First-principles data

barium metatitanate (C2/m), (001) facet, film 18.1 angstroms in thickness / hybrid DFT (HSE06) / calculated direct band gap 4.878 eV; vs measured: bulk BaTiO3 (tetragonal, P4mm): smallest direct gap = 3.13 eV (single crystal, 298 K, from k^2 extrapolation, optical absorption edge)
Co2AlSi2 (P-3m1), (10-10) facet, film 6.7 angstroms in thickness / DFT (r2SCAN) / E_surf 2.45 J m-2
SnGe2SeTe2 (Cm), (010) surface, 4.2 Å film / LAK (remark: doubtful: it includes the strain energy of another functional's geometry) / E_surf 0.04 J m-2
ilmenite cadmium metastannate (R-3), Mn_Sn center, 1 of 8 replaced / DFT (r2SCAN) / calculated largest eigenvalue gap in the neighborhood of the Fermi level 1.781 eV / calculated energy separation between the highest filled and lowest empty states 1.781 eV; vs measured: undoped CdSnO3 (ilmenite, R-3): band gap = 3.07 eV
SrMgGa4 (P-6m2), (11-20) facet, film 4.4 angstroms in thickness / r2SCAN+D3(BJ) (remark: doubtful) / N(E) within ~0.2 eV of EF 0.563 states/eV per atom
Cs2SeF2Cl4 (I4/mmm), Bi_Se center, 1 of 4 replaced / r2SCAN+D3(BJ)-ATM / net μ_spin per cell 1 μB / max. atomic spin moment ms 0.136 μB
Cs2AuBi (Cmcm) / DFT-PBEsol / volume 42.4 Å^3/atom
Zr2Ru3PdSi3 (Amm2), (010) facet, film 10.9 angstroms in thickness / DFT-PBEsol / N(E) within ~0.2 eV of EF 0.619 states/eV per atom
Li6Nb2PO6 (P1), two solute atoms far from each other / hybrid DFT (HSE06) / calculated energy separation between the highest filled and lowest empty states 1.151 eV
ScHfPd6 (P63/mmc), Mn_Sc center, 1 of 4 replaced / hybrid DFT (HSE06) / N(E) within ~0.4 eV of EF 0.254 states/eV per atom / degree of spin polarisation around EF 1.33 % / net μ_spin per cell 4.293 μB / max. atomic spin moment ms 4.509 μB
Li2HfCl6 (R-3) / rVV10 / formation energy -2.06 eV per atom
Sc2TeS (P63/mmc), neutral Sc vacancy, 32-atom cell / DFT (r2SCAN) / mean outward displacement of first-shell atoms from the defect site 0.022 Å / maximum host-atom displacement 0.071 Å